* tetragonal InTlNi6Y4Ge8 [I-42m]: SG4 calculated band gap 0.0 eV